{"formula": "Si2P2O", "sg": "Cmc21", "case": "(010) surface, 9.5 Å film", "xc": "DFT (PBE)", "mean nearest-neighbor separation [angstrom]": 1.880, "film thickness (nucleus to nucleus) [angstrom]": 7.957, "minimum interatomic distance [angstrom]": 1.667}
{"formula": "Cd3S2Se", "sg": "Imm2, No. 44", "case": "(0 1 0) surface, film 12.6 angstroms in thickness", "xc": "r2SCAN meta-GGA", "mean nearest-neighbor separation [angstrom]": 2.524, "film thickness (nucleus to nucleus) [angstrom]": 10.89, "minimum interatomic distance [angstrom]": 2.474}
{"formula": "tantalum carbide TaC", "case": "(110) film, thickness of about 8 Å, with substitution of the outermost Ta by Zr", "xc": "r2SCAN meta-GGA", "mean nearest-neighbor separation [angstrom]": 2.060, "out-of-plane distance between the outermost atoms [angstrom]": 6.921, "first-neighbor distance from a substitutional site to the film's host atoms [angstrom]": 2.110}
{"formula": "Mo2S2SeTe", "sg": "Cm, No. 8", "case": "sheet, thickness 1 layer", "xc": "PBE+D3(BJ)", "mean nearest-neighbor separation [angstrom]": 2.480, "out-of-plane distance between the outermost atoms [angstrom]": 3.457, "lattice parameter along the a axis [angstrom]": 3.271, "b-axis lattice constant [angstrom]": 5.648}
{"formula": "SbPbAsO6", "sg": "P312, No. 149", "case": "(11-20) surface, film 10.4 angstroms in thickness", "xc": "r2SCAN meta-GGA", "mean nearest-neighbor separation [angstrom]": 1.901, "film thickness (nucleus to nucleus) [angstrom]": 10.01, "minimum interatomic distance [angstrom]": 1.684}
{"formula": "cobalt nickel silicide Co2NiSi6", "sg": "P-3m1, No. 164", "case": "(11-20) surface, film 3.8 angstroms in thickness", "xc": "DFT (PBE)", "mean nearest-neighbor separation [angstrom]": 2.298, "film thickness (nucleus to nucleus) [angstrom]": 2.112, "minimum interatomic distance [angstrom]": 2.280}
{"formula": "L12 FeNi3", "case": "(1 1 1) surface, film 6.0 angstroms in thickness", "xc": "DFT (PBEsol)", "mean nearest-neighbor separation [angstrom]": 2.436, "film thickness (nucleus to nucleus) [angstrom]": 3.986, "minimum interatomic distance [angstrom]": 2.430}
{"formula": "intermetallic NiCu2", "sg": "Immm, No. 71", "case": "(1 0 0) surface, film 5.0 angstroms in thickness", "xc": "DFT (PBEsol)", "mean nearest-neighbor separation [angstrom]": 2.408, "film thickness (nucleus to nucleus) [angstrom]": 3.610, "minimum interatomic distance [angstrom]": 2.369}